At the RPBE level, a Na monomer on Co(0001) shows a shortest interatomic distance to Co at the top of the lowest hopping barrier of 2.89 angstrom, a height h at the TS of the most favorable hop, above the top atom of the clean surface of 2.57 angstrom, a net Bader charge at the saddle point of the lowest-energy hopping path of 0.78 e and a magnitude of the adatom's Hirshfeld spin moment at the transition state of the lowest-barrier hop of 0.05 μB.